First-principles data

When a neutral Al vacancy (4-fold site) in MgInAlO4 (Cm) (28-atom cell) is calculated with DFT (PBEsol), the net μ_spin per cell is 3 μB and the max. atomic spin moment m_s is 0.646 μB.